Computed values

Formula, Space group, System, Method, Volume [A^3/atom]
γ-TiAl, -, [001] axis strained uniaxially by -2%, EAM (force field), 17
Hf₇ZrAl₄, Cm, -, r2SCAN+D3(BJ), 20
NaCaP, F4̄3m, -, MS2, 26
In₃AlN₄, P4̄3m, "biaxial ε∥ = +1%, (001) plane", DFT (r2SCAN), 14
TlCdRhI₆, P312, -, rMS-RPBEl, 43
AgZnInTe₃, P1, -, DFT (r2SCAN), 32
Zn₃Ga₂Se₆, R3, [0001] axis strained uniaxially by +2%, DFT (PBEsol), 24
Ce3SnO8, Pm-3m, -, DFT (PBEsol), 13